DFT results

formula, symmetry, case, method, remark, result
orthorhombic ordered RuCuZn1.5Cd0.5, "Fmmm, #69", -1% (001) biaxial strain, SevenNet-0 (machine-learned potential), doubtful: it relaxed to a cell whose proportions differ from the given one's by over 8%, E_strained − E_unstrained 1.359 meV/atom; mean in-plane stress (negative in compression) -1.593 GPa
rhombohedral KAgF6, "R-3m, #166", external pressure of 6 GPa, r2SCAN+D4, -, lowest q = 0 optical phonon frequency ν_opt (minus sign if imaginary) -88.92 1/cm; direction-averaged optical dielectric constant 3.356; isotropically averaged refractive index n(λ → ∞) 1.832